Calculated properties

According to rev-vdW-DF2, the band of the bend of NH bonded to Al and Hf (the higher in wavenumber of 2 such; one mode per cell) at the reacting site after the step N-H* + HfCl4 → N-HfCl3* + HCl on AlN(10-10) with NH2 and H coadsorbed one per site on all first-layer Al and N atoms respectively (simulation cell of 0.9 nm²) (remark: not checked against measurements; the product may have lower forms) has an integrated IR absorption intensity per cell, polarised along the surface normal of 58 km/mol.
According to harmonic transition-state theory on r2SCAN+rVV10//rev-vdW-DF2, CH3NH2_ads → CH3NH_ads + H_ads on silicon-terminated TaSi2(10-12) (remark: the same calculation in rev-vdW-DF2 missed its lab check on barriers) has a log10 of the rate constant of the forward reaction in s⁻¹ at 200 °C of 4.9, a log10 of the rate constant of the forward reaction in s⁻¹ at 300 °C of 6.3, a log10 of the rate constant of the forward reaction in s⁻¹ at 400 °C of 7.4, a base-10 logarithm of the per-site reverse rate constant in s⁻¹ at 300 °C and unit coverages of -2.0 and a log10 of the reaction probability per gas-surface collision at 300 °C of -1.4.
At the rev-vdW-DF2 level, one Sb-for-Al substitution 5.8 Å deep in RuAl(100) with Al termination (remark: this method missed its lab check on pure metals) shows a ΔE_sub (Sb from SbH3(g) − 3/2 H2(g), Al to Al(s)) of -0.38 eV.
According to r2SCAN, Mo substituting for Si at the (110) twin boundary in MnP-type NiSi (2.94 solute atoms per nm²) has a closest Mo-Si approach of 2.38 Å, a closest Mo-Ni approach of 2.48 Å, a Q_Bader of solute Mo of 0.57 e and an expansion normal to the boundary relative to the clean boundary of 0.11 Å.
According to HSE06-D3(BJ)//r2SCAN+rVV10, the reaction H2(g) + Cl* → H* + HCl(g) (exchange with a surface group; the two bonds swap partners) at a surface Si atom on otherwise H-covered 4H-SiC(11-20) (a neighbouring C bears H, 1.07 nm² cell) (remark: not checked against measurements) has an energy barrier measured from the adsorbed state of 2.28 eV, a transition-state energy relative to the separated reactants of 2.20 eV and a ΔE‡_rev (adsorbed products) of 1.43 eV.
According to r2SCAN+rVV10//rev-vdW-DF2, splitting of RuH2(PF3)2* into co-products RuH2(PF3)* and PF3* on the (0001) face of ruthenium (remark: the same calculation in rev-vdW-DF2 missed its lab check; a ligand is bound by another atom than usual; an earlier saddle may be higher) has a barrier height from the adsorbed reactant to the transition state of 0.45 eV.
At the r2SCAN+rVV10 level, the antipolar Pbca phase of Hf0.5Zr0.5O2 with Ca substituted on 3.12% of the cation sites and 1.56% of the O sites vacant for charge compensation (Zr16Hf15CaO63 SQS supercell, one configuration, matched to the polar phase's (001) plane at +3% biaxial strain, own lowest-energy orientation) shows a cell volume normalised by the number of cation sites of 34.48 Å^3 and a half the trace of the in-plane stress tensor (tensile positive) of 9.9 GPa.
According to optB88-vdW//rev-vdW-DF2, SiCl2* → SiCl* + Cl* on the Si-terminated (10-11) surface of hexagonal MoSi2 (remark: the same calculation in rev-vdW-DF2 missed its lab check; the saddle has no imaginary mode on a rigid slab; the surface itself rearranges) has a barrier height from the adsorbed reactant to the transition state of 0.22 eV and an Ea,app (from the gas-phase reactant) of -2.16 eV.
At the transition-state theory on rev-vdW-DF2//r2SCAN+rVV10 level, the reaction [C4H9S]* + Mo(NtBu)2(NMe2)2 → NMe2* + [C4H9S]Mo(NtBu)2(NMe2) (Mo(NtBu)2(NMe2)2 = bis(tert-butylimido)bis(dimethylamido)molybdenum) at a full inhibitor layer of butanethiol (bound by BuSH → C4H9S* + ½ H2; 5.9 per nm²), less one molecule per cell, on pristine Mo(110) (at a gas pressure of 10 Pa, in a 1.54 nm² simulation cell) (remark: not checked against measurements; an inhibitor lifts off the surface, over an unknown barrier; from a constrained structure, not a true saddle; its electronic state is in doubt; with estimated vibrations) shows a log10 k_fwd (k_fwd in s⁻¹, adsorbed reactant) at 250 °C of -50.4.
At the scalar-relativistic r2SCAN level, an isolated Sc⁰–Zr⁰ atom pair (lowest electronic state found, unrestricted calculation) shows a ⟨S²⟩ at 0.25 Å of 0.86, a ⟨S²⟩ at 0.3 Å of 8.75, a ⟨S²⟩ at 0.35 Å of 3.76, a ⟨S²⟩ at 0.4 Å of 3.76, a ⟨S²⟩ at 0.45 Å of 3.76 and a ⟨S²⟩ at 0.5 Å of 0.77.
According to r2SCAN, Al migration by the vacancy mechanism in Ti2AlN (P63/mmc) (self-diffusion) has a relaxation volume in the lowest-energy state of 0.0 Å^3 and a relaxation volume ΔV_rel at the transition state of 2.3 Å^3.
According to PBE0-D3(BJ)//ωB97X-D3(BJ), the gas-phase ion-pair formation e⁻ + Ga(OiPr)2 → Ga(OiPr)⁺ + OiPr⁻ + e⁻ (remark: not checked against measurements) has a thermodynamic energy threshold E_thr at 0 K of 8.58 eV.
At the HSE06 on r2SCAN geometries level, an In atom (with a share of the trapped electrons; neighbours O at 2.15, 2.16, 2.35 and 2.35 Å; nearest metal Zn at 2.96 Å; 1.63 Å from the defect) at an O vacancy holding one H (charge -1; as H on metal; the missing O was bonded to 1 Ga and 2 Zn; nearest metals In at 1.6 Å, In at 1.8 Å, Zn at 1.9 Å, Zn at 3.5 Å and In at 3.6 Å) in a-In–Ga–Zn–O with cation ratio In:Ga:Zn = 5:1:3 (remark: such values missed their lab check, which had only other elements; a learned potential made the glass; it may ionize in a larger cell; metals trap two of the electrons, and in HSE06 such forms are almost never as stable as charge +1) shows an indium-115 quadrupolar coupling C_Q of 166 MHz and a quadrupole asymmetry parameter η of 0.40.
According to r2SCAN + transition-state theory, interstitial H in amorphous InGaZnO4 (168-atom sample no. 4) (remark: a learned potential made the glass; the activation energy is too high, to judge by measurements) has a defect diffusivity at 100 °C in charge state +1, as log10(D in cm²/s) of -18.7, a defect diffusivity at 200 °C in charge state +1, as log10(D in cm²/s) of -14.8, a defect diffusivity at 300 °C in charge state +1, as log10(D in cm²/s) of -12.2 and a defect diffusivity at 400 °C in charge state +1, as log10(D in cm²/s) of -10.4.
At the transition-state theory on HSE06-D3(BJ)//r2SCAN+rVV10 level, the reaction SiHCl3(g) → SiHCl2* + Cl* (dissociative adsorption) at the two atoms of one dimer (bare Si and bare Si) on otherwise H-covered Si0.75Ge0.25(001)-2×1, strained to the lattice of Si (−1.0%) (2.36 nm² cell) (remark: r2SCAN+rVV10 missed its lab check on barriers; one random arrangement of the alloy) shows a base-10 logarithm of the per-site rate (s⁻¹, per free site) of barrier crossing from the gas at 1 Torr and 400 °C of 3.1, a base-10 logarithm of the per-site rate (s⁻¹, per free site) of barrier crossing from the gas at 1 Torr and 600 °C of 2.8, a base-10 logarithm of the per-site rate (s⁻¹, per free site) of barrier crossing from the gas at 1 Torr and 800 °C of 2.6, a base-10 logarithm of the per-site rate (s⁻¹, per free site) of barrier crossing from the gas at 1 Torr and 1000 °C of 2.4, a base-10 logarithm of the rate constant (s⁻¹) at 400 °C, with the adsorbed state as the initial state of 10.7 and a base-10 logarithm of the rate constant (s⁻¹) at 600 °C, with the adsorbed state as the initial state of 10.9.
At the r2SCAN+rVV10 level, perovskite-type BaTiO3 ((001) thin film at a biaxial misfit strain of +1%, Amm2 symmetry, a ≤ b in pseudocubic notation) (remark: this method missed its lab check; the cell is polar, so this may be a frozen ferroelectric's response; r2SCAN+rVV10 missed a lab check of how strain shifts anatase's soft mode) shows an a-axis soft-mode frequency of 170 1/cm, a frequency of the b-polarised soft phonon of 170 1/cm, a c-axis soft-mode frequency of 42 1/cm, a soft-mode fraction of the ionic dielectric constant along a of 0.17, a fractional soft-mode contribution to ε_ion along b of 0.17 and a soft-mode fraction of the ionic dielectric constant along c of 1.